First-principles data

1. Ir$_{3}$Pt in P4/mmm, tetragonal: optB88-vdW density of states N(E) averaged over approximately E$_{F}$ ± 0.4 eV 1.081 states/eV per atom
2. ordered PtS$_{1.5}$Se$_{0.5}$ in Pm, monoclinic, neutral Pt monovacancy (next to 5 S and 1 Se), vs. pure elements, 24 atoms/cell: HSE06+D3(BJ) (remark: doubtful: it includes the strain energy of another functional's geometry) formation energy E$_{f}$ 4.74 eV
3. Pd$_{7}$Te in Fm$\bar{3}$m, cubic, neutral Pd on the Te site, 32 atoms per supercell: LDA (VWN) density of states N(E) averaged over approximately E$_{F}$ ± 0.4 eV 1.411 states/eV per atom
4. CuHg$_{2}$BS$_{4}$ in I$\bar{4}$, tetragonal: DFT-r2SCAN directional harmonic mean hole mass ⟨1/m$_{h}$*⟩⁻¹ 0.249 mₑ
5. LaNiBi in P6$_{3}$/mmc, hexagonal, P dopant on a Bi site, 1 in every 12 substituted: rMS-RPBEl (remark: doubtful: it includes the strain energy of another functional's geometry) substitution energy E$_{sub}$ -1.29 eV
6. Pt$_{5}$Cu in P4/mmm, tetragonal: vdW-DF3-opt2 (remark: doubtful: it includes the strain energy of another functional's geometry) enthalpy of formation -0.04 eV/atom
7. ordered Zr$_{0.6}$Ti$_{0.4}$S$_{2}$ in C2/m, monoclinic, 2D form, 1L: rVV10 electron affinity χ 5.74 eV
8. Ti$_{4}$C$_{2}$SSe in P$\bar{6}$m2, hexagonal: DFT-PBEsol lowest q = 0 optical phonon frequency ν$_{opt}$ (minus sign if imaginary) 147.8 cm^-1